Formula  System  Functional  Remark  Binding energy of the Cu 2p3/2 photoemission line (zero at the Fermi level, calibrated using one measured line) [eV]  Cu 2p3/2 CLS relative to the substrate component [eV]  Cu 2p3/2 initial-state shift vs. the substrate line [eV]  Final-state (screening) contribution to the Cu 2p3/2 binding energy shift from the substrate line [eV]
clean Cu(100)  surface Cu atom (bonded to 8 Cu, and to P of the adsorbate; 0.1 Å above the adsorbate-free surface's top heavy atom) beside intact adsorbed PH3, at a coverage of 0.99/nm²  r2SCAN ΔSCF on r2SCAN+rVV10 geometries  its lab check passed, but had no case like this  933.04  0.24  0.26  -0.02